## amorphous oxide with a metal composition of In:Ga:Zn = 5:1:6, O atom (bonded to 2 In and 2 Zn; 3.26 Å from the defect) at an O vacancy (charge 0; the missing O was bonded to 1 In and 2 Zn; nearest metals In at 1.3 Å, Zn at 1.7 Å, Zn at 2.7 Å, Zn at 2.8 Å and Zn at 3.2 Å)
HSE06 on r²SCAN geometries results
remark: such values missed their lab check; a learned potential made the glass; includes a lasting rearrangement of the glass
nuclear quadrupole coupling constant C_Q of ¹⁷O: -3.64 MHz